Calculations on a vacancy on the silicon sublattice (V_Si) in 4H-SiC (4H polytype, charge -1, spin 3/2, on the hexagonal site of Si, about C3v symmetry, nucleus: C with 4 Si at 1.88 to 1.90 Å, 2.96 Å from the atom with the most spin, mean of 3 alike) with PBEsol on HSE06 geometries yield an isotropic ¹³C hyperfine coupling a of 4.07 MHz, an axial ¹³C hyperfine coupling b (A∥ = a + 2b) of 1.15 MHz and a net spin on the atom (in its Voronoi cell) of 0.032 electrons. With PBEsol on HSE06 geometries, we obtain for N on C's site next to a vacancy of C in C (Fd-3m) (charge -1, spin 1, about C3v symmetry, nucleus: C with 4 C at 1.50 to 1.56 Å, 1.5 Å from the atom with the most spin, mean of 6 alike) an isotropic ¹³C hyperfine coupling a of -5.10 MHz, an axial ¹³C hyperfine coupling b (A∥ = a + 2b) of 1.06 MHz and a net spin on the atom (in its Voronoi cell) of 0.009 electrons.